Simulation summary

- hydroxylated monoclinic HfO2(-111) surface (2.3 terminal OH/nm², 2.3 bridging OH/nm²), surface Hf atom (bonded to 6 O, and to O of the adsorbate; 1.6 Å below the adsorbate-free surface's top heavy atom; one of 2 alike) beside the adsorbed product of the step O-H* + Si(nPr)(OMe)3 → O-Si(nPr)(OMe)2* + MeOH, at a coverage of 0.76/nm²: r2SCAN on r2SCAN+rVV10 geometries (remark: the product may have lower forms) Bader atomic charge q(Hf) in the electronic ground state 2.67 e, Bader charge on core-ionised Hf, counting the hole's positive charge 2.83 e